Computed values

AlAsGaN (#25) by SevenNet-0 (machine-learned potential) → energy of mixing from Ga2NAs and Al2NAs in the P-4m2 structure -21.92 meV/atom